Simulation summary

As2Te2S in No. 166; r2SCAN with spin-orbit coupling; electronic band gap (r2SCAN meta-GGA, SOC included) 0.59 eV